Simulation summary

When neutral H_i in Ti3Co5 (space group Pbam) (supercell size: 32 atoms) is calculated with DFT-PBEsol, the DOS near EF (about ±0.4 eV) is 0.785 states/eV per atom and the highest spin magnetic moment among all atomic sites is 0.000 Bohr magnetons.
When a neutral Pt vacancy in FeCo3Pt4 (space group I4/mmm) (32-atom cell) is calculated with DFT-PBEsol, the DOS near EF (about ±0.4 eV) is 1.101 states/eV per atom, the electron spin polarization in an energy window around EF is -52.94 %, the total magnetization of the cell is 40.08 Bohr magnetons and the highest spin magnetic moment among all atomic sites is 3.052 Bohr magnetons.
When La_Y in Y2PtCu4Ga3 (space group P-4m2) (1 of 8 replaced) is calculated with HSE12s, the DOS near EF (about ±0.4 eV) is 0.432 states/eV per atom.
We ran DFT-r2SCAN on Ta_Hf in Hf2Cr3Mn (space group R-3m) (1 of 8 replaced) and found that its DOS near EF (about ±0.4 eV) is 0.765 states/eV per atom.
When In_Pd in TaPd (space group P4/nmm) (1 of 16 replaced) is calculated with optPBE-vdW, the DOS near EF (about ±0.4 eV) is 0.754 states/eV per atom.
When Sn_Al in ZrNbAlC (space group P-3m1) (1 of 8 replaced) is calculated with DFT-r2SCAN, the DOS near EF (about ±0.4 eV) is 0.360 states/eV per atom.
We ran HSE12s on AgIn5 (space group P4/mmm) and found that its DOS near EF (about ±0.4 eV) is 0.398 states/eV per atom.
When GaFeN2 (space group P-4m2) is calculated with DFT-r2SCAN (remark: doubtful: a missing or small moment may come from starting with too little spin, or none), the DOS near EF (about ±0.4 eV) is 0.490 states/eV per atom.
When Ca2MgPd3Sb4 (space group P-4m2) is calculated with r²SCAN+D3(BJ)+SOC, the DOS near EF (about ±0.4 eV) is 0.345 states/eV per atom.
When neutral H_i in La3IrAu (space group Cmcm) (supercell size: 30 atoms) is calculated with DFT-r2SCAN, the DOS near EF (about ±0.4 eV) is 0.851 states/eV per atom.
When TiCuAgF8 (space group P3m1) is calculated with DFT-r2SCAN, the DOS near EF (about ±0.4 eV) is 0.149 states/eV per atom, the electron spin polarization in an energy window around EF is -60.47 % and the highest spin magnetic moment among all atomic sites is 0.826 Bohr magnetons.
When Fe_Ni in CoNi2Cu3Al6 (space group Cmmm) (1 of 4 replaced) is calculated with HSE12s, the DOS near EF (about ±0.4 eV) is 0.199 states/eV per atom and the electron spin polarization in an energy window around EF is -23.64 %.